1. monoclinic Y₃Se₂S₂ (C2/m, monoclinic): r²SCAN+rVV10 450 nm reflectance 17 %, 550 nm reflectance 12 %, 633 nm reflectance 8 %, 650 nm reflectance 8 %
2. trigonal Ga₂ZnNi₂ (P-3m1, trigonal): DFT-r2SCAN 450 nm reflectance 47 %, 550 nm reflectance 41 %, 633 nm reflectance 46 %, 650 nm reflectance 49 %
3. tetragonal Sn₄Ag₃CuLa₂ (P-4m2, tetragonal): DFT-r2SCAN 450 nm reflectance 53 %, 550 nm reflectance 52 %, 633 nm reflectance 54 %, 650 nm reflectance 54 %
4. rhombohedral AuRhRu₂La₆ (R3, rhombohedral): DFT-r2SCAN 450 nm reflectance 51 %, 550 nm reflectance 53 %, 633 nm reflectance 52 %, 650 nm reflectance 52 %
5. orthorhombic Ir₂Re (Cmcm, orthorhombic): DFT-r2SCAN 450 nm reflectance 62 %, 550 nm reflectance 60 %, 633 nm reflectance 61 %, 650 nm reflectance 61 %
6. hexagonal SnTiHfC (P-6m2, hexagonal): DFT-r2SCAN 450 nm reflectance 50 %, 550 nm reflectance 47 %, 633 nm reflectance 47 %, 650 nm reflectance 47 %
7. cubic Cr (Im-3m, cubic): DFT-r2SCAN 450 nm reflectance 50 %, 550 nm reflectance 50 %, 633 nm reflectance 53 %, 650 nm reflectance 53 %
8. tetragonal ZnCuMg (P-4m2, tetragonal): DFT-r2SCAN 450 nm reflectance 66 %, 550 nm reflectance 69 %, 633 nm reflectance 76 %, 650 nm reflectance 77 %